DFT results

formula & space group & theory & remark & energy relative to the Fmmm order [meV/atom] \\
\hline
Ti4Si3Ge & Pmmm, #47 & DFT (PBEsol) & doubtful: it includes the strain energy of another functional's geometry & -2.539 \\
In2TeS & Ama2, #40 & DFT (PBEsol) & doubtful: it includes the strain energy of another functional's geometry & -14.20 \\
TlGaSeTe & P4/mbm, #127 & WC & doubtful: it includes the strain energy of another functional's geometry & -4.174 \\